DFT results

Crystal	Symmetry	System	Functional	Remark	E_vac − E_VBM [eV]	experiment
rhombohedral InGaSSe	#160	2D slab, 2 layers	HSE06@PBE	doubtful	6.59	-
zinc-blende ZnSe	F-43m	(110) surface, 8.0 Å film	HSE06@PBE	-	6.37	ionisation energy 6.82 eV ((110) face, photothreshold)
(11-20) lonsdaleite germanium surface	-	8.0 Å film, hydrogen-capped	DFT-LDA	-	4.71	-
(11-20) trigonal HgZnBiBr surface	#156	7.0 Å film	PBE+D3(BJ)	-	4.72	-
(11-20) rhombohedral sodium bismuth sulfide surface	#166	4.1 Å film	optB88-vdW	-	4.85	-
Janus SnSSe	P3m1	sheet, 1 layer	HSE06@PBE	doubtful	6.44	-
(110) tetragonal Pb4SnSe5 surface	#139	9.1 Å film	GGA-PBEsol	-	4.24	-
monoclinic Hf2TiS6	#12	2D slab, 2 layers	rev-vdW-DF2	-	6.30	-
(001) orthorhombic barium iodide surface	#62	10.8 Å film	HSE06@PBE	-	7.28	-
(110) MgAgAs-type TiPtGe surface	-	4.2 Å film	DFT-LDA	-	4.51	-
(010) monoclinic Si2GeN4 surface	#11	4.4 Å film	GGA-PBEsol	-	5.95	-
(010) monoclinic lanthanum yttrium oxide surface	#11	5.6 Å film	DFT-LDA	-	4.09	-
(110) tetragonal SnSiO4 surface	#141	7.0 Å film	HSE06@PBE	-	9.23	-
(100) monoclinic Nb2CO2Se surface	#4	16.3 Å film	GGA-PBEsol	-	6.56	-
monoclinic Hf3ZrS4Se4	#6	2D slab, 1 layer	rSCAN	-	6.13	-
gallium arsenide	-	thin film exposing the (10-10) face, about 10 Å thick, with P for the outermost As	HSE06@PBE	-	5.55	-
ZrSn3S8	P2/m	sheet, 1 layer	PBE+D3(BJ)	-	6.58	-
(001) clinopyroxene magnesium metagermanate surface	#15	10.2 Å film	DFT-LDA	-	6.65	-
(110) rutile-type silica surface	-	11.8 Å film	PBE+D3(BJ)	-	7.80	SiO2 (amorphous): ionisation energy 9.4 eV
monoclinic Pt2SSe3	#6	2D slab, 1 layer	r²SCAN+D3(BJ)	doubtful	6.24	-
potassium hexafluorosilicate	-	thin film exposing the (110) face, about 12 Å thick, with Br for the outermost F	HSE	-	4.83	-
(010) orthorhombic In2GaSb3 surface	#44	13.5 Å film	HSE	-	4.80	-
SnBeS2	Cm	sheet, 1 layer	PBE+D3(BJ)	doubtful	5.90	-
(100) tetragonal La2GaAlO6 surface	#87	5.4 Å film	revPBE+D3(BJ)	-	5.63	-